## MoSn3S8 (R-3m), Sb substituting for S (next to 3 Sn), 1 in 16
LDA results
remark: doubtful: it includes the strain energy of another functional's geometry
substitution energy: 0.20 eV

## 2H-tungsten disulphide, substitutional chlorine on the sulfur site, 1-in-16 doping, with +3% equibiaxial strain parallel to (0001)
LDA results
substitution energy: 1.39 eV